Calculated properties

Task: estimate the r2SCAN+rVV10//rev-vdW-DF2 result for CH2CN(ads) → CH2(ads) + CN(ads) on δ-Ni2Si(100) with Ni termination, axes b < a < c (remark: not checked against measurements).
Answer: reaction energy relative to isolated adsorbed species, without coadsorbate interactions 0.28 eV

Task: estimate the RPBE//rev-vdW-DF2 result for the reaction Rh(EtCp)(cod)* → Rh(cod)* + (EtCp)* on Rh(111) (cod: 1,5-cyclooctadiene) (remark: this method puts whole depositions too far uphill).
Answer: reaction energy relative to isolated adsorbed species, without coadsorbate interactions -1.40 eV

Q: What does optB88-vdW//rev-vdW-DF2 give for CCHC(O)CHCC* dissociation into CCCHCO* and CHC* on Mo(110) (remark: not checked against measurements)?
A: The reaction energy relative to isolated adsorbed species, without coadsorbate interactions is -0.39 eV.

Task: estimate the PBE0-D3(BJ) on r2SCAN+rVV10 geometries result for the reaction Si-O + H2O → Si-OH + H-O of one molecule with one Si-O bond in amorphous Na2Si2O5 (at one 1.56 Å bond picked as typical, with the attacked Si bonded to 4 O, and the leaving O to 1 Si and 3 Na at angles of 112°, 113° and 144° to the bond) (remark: the same calculation in r2SCAN+rVV10 missed its lab check on reaction energies; a learned potential made the glass; other bonds change too; the search is unsure in glasses with a metal; the attacked bond doesn't fully break; includes a lasting rearrangement of the glass).
Answer: ΔE_rxn (vs. free molecule + empty glass, negative = favourable) 0.15 eV

Task: estimate the r2SCAN+rVV10//rev-vdW-DF2 result for dissociation of adsorbed SiClOCH3 into SiOCH3* and Cl* on Si-terminated NbSi2(10-12) (remark: not checked against measurements).
Answer: reaction energy relative to isolated adsorbed species, without coadsorbate interactions -0.65 eV

Task: estimate the optB88-vdW//r2SCAN+rVV10 result for the reaction O-[C4H12NSi]* + Mo(NMe2)4 → O-Mo(NMe2)3* + [C4H12NSi]NMe2 (Mo(NMe2)4 = tetrakis(dimethylamido)molybdenum) at a full inhibitor layer of bis(dimethylamino)dimethylsilane (bound by SiMe2(NMe2)2 + H* → SiC4H12N* + C2H7N; 1.8 per nm²), less one molecule per cell, on OH-terminated amorphous Al2O3 (7.2 OH nm⁻²) (slab cell with a surface area of 1.11 nm²) (remark: not checked against measurements; one patch of a glass that a learned potential made; the slab has a lower form).
Answer: adsorbed-product state energy with respect to the isolated reactants 0.48 eV and overall reaction energy, separated reactants to separated products 0.58 eV

Q: What does rev-vdW-DF2 give for CH3NCH(a) → CH3N(a) + CH(a) at the Al-terminated Al3Ti(110) surface (remark: not checked against measurements)?
A: The reaction energy relative to isolated adsorbed species, without coadsorbate interactions is -0.99 eV.

Task: estimate the RPBE//rev-vdW-DF2 result for the reaction cyclo[C(CHCH3)CHCHCHCHCH]* → cyclo[C(CHCH2)CHCHCHCHCH]* + H* on Ru(10-11) (remark: not checked against measurements).
Answer: reaction energy relative to isolated adsorbed species, without coadsorbate interactions -0.34 eV

Q: What does rev-vdW-DF2//r2SCAN+rVV10 give for the reaction ethanedithiol → C2H5S2* + H* (by S-H scission; ethanedithiol = 1,2-ethanedithiol) on bare W(110) (1.13 nm² cell) (remark: not checked against measurements)?
A: The adsorbed-product state energy with respect to the isolated reactants is -4.23 eV.

Task: estimate the r2SCAN+rVV10//rev-vdW-DF2 result for CH3CHCH(ads) → CH3CHC(ads) + H(ads) on Al-terminated θ-phase CuAl2(001) (remark: not checked against measurements).
Answer: reaction energy relative to isolated adsorbed species, without coadsorbate interactions 0.82 eV

Task: estimate the optB88-vdW//r2SCAN+rVV10 result for the reaction SiMe3(NMe2) → SiMe3* + NMe2* (with further changes of bonds; SiMe3(NMe2) = (dimethylamino)trimethylsilane) on monoclinic HfO2(-111) hydroxylated to 2.3 OH/nm² at terminal sites and 2.3 OH/nm² at bridging sites (slab cell with a surface area of 1.31 nm²) (remark: not checked against measurements; other bonds change too).
Answer: adsorbed-product state energy with respect to the isolated reactants -2.50 eV

Task: estimate the rev-vdW-DF2//r2SCAN+rVV10 result for the reaction O-[C3H9Si]* + Hf(NMe2)4 → O-Hf(NMe2)3* + [C3H9Si]NMe2 (Hf(NMe2)4 = tetrakis(dimethylamido)hafnium) at a full inhibitor layer of (dimethylamino)trimethylsilane (bound by SiMe3(NMe2) + H* → SiC3H9* + C2H7N; 2.5 per nm²), less one molecule per cell, on amorphous RuO2 film on Ru(0001) bearing 3.8 OH/nm² (model of the native oxide on Ru) (slab cell with a surface area of 1.57 nm²) (remark: not checked against measurements; its electronic state is in doubt; one patch of a glass that a learned potential made; other bonds change too).
Answer: overall reaction energy, separated reactants to separated products -0.77 eV

Q: What does optB88-vdW//rev-vdW-DF2 give for the decomposition of surface-bound CNHC to surface-bound CNC and hydrogen adatom on Ni(111) (remark: not checked against measurements)?
A: The reaction energy relative to isolated adsorbed species, without coadsorbate interactions is -0.18 eV.

Q: What does rev-vdW-DF2//r2SCAN+rVV10 give for the reaction SiH2* → SiH* + H* (decomposition of an adsorbed fragment; the group's H moves to a surface Si atom that is bonded to its site) bridging neighbouring atoms of two dimers in one row (Si and Si) on otherwise pristine Si(001)-2×1 surface except for one Ge atom located just underneath the site (lateral cell area of 2.36 nm²) (remark: not checked against measurements; a state with two lone dangling bonds may have a lower, spin-polarized form)?
A: The E_rxn is 0.04 eV.

Task: estimate the rev-vdW-DF2//r2SCAN+rVV10 result for the reaction Mo(C6H6)(C6H6·H)* + H2 → MoH(C6H6)* + C6H6·H2 on amorphous SiO2 with 4.1 OH per nm², carrying the product of O-H* + Mo(C6H6)2 → O-Mo(C6H6)(C6H6·H)* (slab cell with a surface area of 1.45 nm²) (remark: not checked against measurements; one patch of a glass that a learned potential made; the precursor's own reaction is doubtful; the slab has a lower form).
Answer: adsorbed-product state energy with respect to the isolated reactants 0.33 eV, overall reaction energy, separated reactants to separated products 1.70 eV and product desorption energy 1.37 eV

Task: estimate the rev-vdW-DF2 result for Pt(CH3)(CO)2* → Pt(CO)2* + CH3* on Si-terminated PtSi(011) (b < a < c) (remark: this method puts whole depositions too far uphill).
Answer: reaction energy relative to isolated adsorbed species, without coadsorbate interactions -1.66 eV

Task: estimate the optB88-vdW//rev-vdW-DF2 result for the reaction Al(N(CH3)2)(Me-amd)* → Al(N(CH3)2)* + Me-amd* on Al/Sc-terminated Al3Sc(111) (Me-amd: N,N'-dimethylacetamidinate) (remark: this method puts whole depositions too far uphill).
Answer: reaction energy relative to isolated adsorbed species, without coadsorbate interactions 0.51 eV

Task: estimate the r2SCAN+rVV10//rev-vdW-DF2 result for Ti(N(CH3)2)2Cl2* + AlCl3* → Ti(N(CH3)2)2Cl* + AlCl4* on the Al-terminated γ-TiAl(110) surface (remark: this method puts whole depositions too far uphill; the slab's lower magnetic state isn't used).
Answer: reaction energy relative to isolated adsorbed species, without coadsorbate interactions 0.54 eV

Task: estimate the HSE06-D3(BJ)//r2SCAN+rVV10 with a ωB97M-V cluster correction result for the etch step H(g) → H (on its neighbour Si), with the surface's Si-Si parted (the first reaction of H• near the Si-Si dimer bond of (*O)(*Si)(*SiH)SiH; O inserted in one of its back bonds) on Si(100)-(2×1) slab fully H-capped at the dimers, one H per dimer atom (A = 1.18 nm² per surface cell) (remark: not checked against measurements).
Answer: reaction energy from the separated reactants to the product -0.91 eV

Task: estimate the ωB97M-V//r2SCAN+rVV10 result for the reaction Mo(CO)6 → Mo(CO)5* + CO on NH2/NH-terminated amorphous Si3N4 (4.3 NH2/nm², 4.3 NH/nm²) (slab cell with a surface area of 1.16 nm²) (remark: not checked against measurements; its edge-sharing tetrahedra may be unusually reactive; one patch of a glass that a learned potential made; the slab has a lower form).
Answer: adsorbed-product state energy with respect to the isolated reactants -0.51 eV, overall reaction energy, separated reactants to separated products -0.19 eV and product desorption energy 0.32 eV

Q: What does optB88-vdW//rev-vdW-DF2 give for H loss from adsorbed Mo(NH2)Cl3 to give Mo(NH)Cl3* and H* on β-Mo2N(001) with Mo/N termination (remark: this method puts whole depositions too far uphill; the program warned about an electronic state)?
A: The reaction energy relative to isolated adsorbed species, without coadsorbate interactions is 0.06 eV.

Task: estimate the r2SCAN+rVV10//rev-vdW-DF2 result for dissociation of adsorbed AlH(CH3)2 into Al(CH3)2* and H* on Al-terminated Al3Ta(110) (remark: this method puts whole depositions too far uphill).
Answer: reaction energy relative to isolated adsorbed species, without coadsorbate interactions 0.77 eV

Q: What does rev-vdW-DF2 give for the reaction RuF2* → RuF* + F* on Ru/Si-terminated CsCl-type RuSi(110) (remark: this method puts whole depositions too far uphill)?
A: The reaction energy relative to isolated adsorbed species, without coadsorbate interactions is -0.79 eV.

Task: estimate the r2SCAN+rVV10//rev-vdW-DF2 result for the reaction WOCl4* + SiH3* → WOCl3* + SiH3Cl* on Si-terminated tetragonal WSi2(112) (remark: this method puts whole depositions too far uphill; the surface itself rearranges).
Answer: reaction energy relative to isolated adsorbed species, without coadsorbate interactions 0.03 eV